At the r2SCAN level, a Zn vacancy complexed with interstitial H (V_{Zn}–H_{i}) in monoclinic InGaZnO4 in P2/m (ordered cations, spin moment of 1 μB in the 0 charge state and 0 μB in the -1 charge state) (remark: one charge is never the lowest (negative U); this method missed its lab check) shows a transition level above valence band (0/-1) of 0.15 eV and a transition level below conduction band (0/-1) of 1.64 eV. According to scalar-relativistic r2SCAN, the beryllium–chlorine neutral-atom pair in isolation (lowest-energy state found, separate α and β spatial orbitals) has a net number of unpaired spins (0.3 Å apart) of 1, a net number of unpaired spins (0.35 Å apart) of 1, a net number of unpaired spins (0.4 Å apart) of 1, a net number of unpaired spins (0.45 Å apart) of 1, a net number of unpaired spins (0.5 Å apart) of 1 and a net number of unpaired spins (0.6 Å apart) of 1. At the ωB97M-V//r2SCAN+rVV10 level, the reaction O-H* + Ru(tmm)(CO)3 → O-Ru(CO)3(tmm·H)* (Ru(tmm)(CO)3 = tricarbonyl(trimethylenemethane)ruthenium) at a full inhibitor layer of bis(dimethylamino)dimethylsilane (bound by SiMe2(NMe2)2 + H* → SiC4H12N* + C2H7N; 2.0 per nm²) on (0001) surface of β-Si3N4 with 6.0 OH and 6.0 NH groups per square nanometre (slab cell with a surface area of 1.50 nm²) (remark: not checked against measurements; a structure isn't fully relaxed; from a constrained structure, not a true saddle; the slab has a lower form) shows a transition-state energy (relative to the separated reactants) of 3.63 eV, an activation barrier (from the adsorbed state) of 4.04 eV and a shift of the transition-state energy by the inhibitor (inhibited less uninhibited surface, each at its best site) of 2.80 eV. According to HSE06-D3(BJ)//r2SCAN+rVV10 with a ωB97M-V cluster correction, the etch step (*O)3SiF + HCOOH(g) → (*O)2SiF(OCHO) + *OH (HCOOH breaking the Si-O back bond) on noncrystalline SiO2 surface with 4.1 OH per 100 Å² (1.45 nm² slab cell, reaction at the Si with starting bonds of 1.59 Å to F and 1.60, 1.61 and 1.63 Å to O, of which the 1.63 Å one is cleaved) (remark: r2SCAN+rVV10 missed its lab check on barriers; one patch of a glass that a learned potential made; one site of one small amorphous model; the reference surface relaxed to a lower form; the surface is metastable, as it has a lower form) has an activation barrier (from the adsorbed state) of 1.27 eV, a transition-state energy (relative to the separated reactants) of 0.47 eV and a reverse barrier of 1.33 eV. At the ωB97X-D3(BJ) level, gaseous AsH2(NCO) (name: (isocyanato)arsine) shows a Hirshfeld charge on the As atom of 0.25 e, a Hirshfeld charge on each H atom of -0.01 e and a Hirshfeld charge on the isocyanato ligand of -0.24 e. At the PBE0-D3(BJ)/SMD//B3LYP-D4 level, HF2⁻-induced Si–C bond scission in SiF3–CH3 (low-k OSG cluster model) in aqueous solution (6 additional explicit water molecules, 1 M etchant, associative mechanism) (remark: this method missed its lab check; the change with temperature is unreliable) shows a log10 of the Eyring rate per bond in s⁻¹ (80 °C, 1 mol/L of etchant) of -5.6. According to optB88-vdW//rev-vdW-DF2, cyclo[CH(SiCl3)CHCHCHCH]* → Cp(ads) + SiCl3* on the Si-terminated (111) surface of CoSi2 (remark: not checked against measurements) has a reaction energy (each species adsorbed separately) of -0.54 eV. At the LAK on r2SCAN geometries level, an O atom (bonded to 4 Zn; 3.91 Å from the defect) at interstitial H (charge -1; as H on metal; nearest metals Ga at 1.5 Å, Zn at 2.2 Å, Zn at 2.3 Å, Zn at 2.9 Å and Zn at 3.4 Å) in amorphous gallium zinc oxide with an atomic Ga:Zn ratio of 1:2 (remark: such values missed their lab check; a learned potential made the glass; usually not the lowest form at this charge) shows a quadrupole coupling C_Q of ¹⁷O of 1.83 MHz. At the rev-vdW-DF2 level, CO2_ads → CO_ads + O_ads on silicon-terminated TaSi2(10-12) (remark: not checked against measurements; the surface itself rearranges) shows a reaction energy (each species adsorbed separately) of -1.49 eV. At the rev-vdW-DF2 level, SiF4 on O-precovered Mo(110) (half monolayer, threefold hollows, 2×1 periodicity) (molecular adsorption, coverage 0.89 nm⁻²) (remark: not checked against measurements; partly dissociated, with a bond stretched by over 18%; at best metastable, as a reacted form is lower in r2SCAN+rVV10) shows an adsorption energy (negative if bound) of -0.18 eV. At the HSE06 level, V_O defect in the interface region of a-HfO2 on a-In3GaZn2O8 (z = 5.0 Å into a-In3GaZn2O8 (z = 0 at interface 1), bonding neighbors: 3 Ga, 1 Zn) (remark: one site in one model; shallow levels aren't counted; the defect moves or rebonds away from this site; a lower structure may be missing) shows a stable charge across the gap of amorphous In3GaZn2O8 of 2 e. At the LAK on r2SCAN geometries level, a Zn atom (bonded to 5 O; 2.50 Å from the defect) at interstitial H (charge -1; as a hydroxyl; nearest metals Zn at 2.4 Å, Zn at 2.5 Å, In at 2.7 Å, Zn at 2.8 Å and Zn at 3.3 Å) in amorphous In-Ga-Zn oxide (In:Ga:Zn = 1:1:2) (remark: such values missed their lab check; a learned potential made the glass; metals trap two of the electrons, and in HSE06 such forms are almost never as stable as charge +1; includes a lasting rearrangement of the glass) shows a quadrupole coupling C_Q of ⁶⁷Zn of -32.7 MHz. According to HSE06, monoclinic MoAs2 in C2/m (r2SCAN-relaxed structure, b < c < a) has a mean Fermi velocity of 4.72 ×10⁵ m/s. According to r2SCAN, an O atom (bonded to 3 In and 1 Ga; 2.79 Å from the defect) at an O vacancy holding one H (charge -1; as H on metal; the missing O was bonded to 2 In and 1 Ga; nearest metals Ga at 2.0 Å, In at 2.7 Å, In at 3.0 Å, In at 3.1 Å and In at 3.4 Å) in non-crystalline In–Ga–Zn oxide with [In]:[Ga]:[Zn] = 10:1:1 (remark: such values missed their lab check; a learned potential made the glass; it may ionize in a larger cell; metals trap two of the electrons, and in HSE06 such forms are almost never as stable as charge +1; includes a lasting rearrangement of the glass) has a quadrupole coupling C_Q of ¹⁷O of -1.97 MHz and a field-gradient asymmetry η of 0.68. At the CCSD(T)//PBE0-D3(BJ) level, the gas-phase reaction Al(CH3CH(CH2)CH3)I2 → Al(CH3)I2 + CH3CHCH2 (remark: the same calculation in ωB97M-V missed its lab check on main-group barriers) shows an activation enthalpy at 298 K (one step) of 153.7 kJ/mol. According to PBEsol, Co at the Σ11 (332)[1-10] symmetric tilt grain boundary in fcc Cu (one solute atom per 1.20 nm²) (remark: the same calculation in r2SCAN missed its lab check) has a segregation energy from a substitutional site in bulk Cu (negative if bound) (most stable site) of 0.01 eV.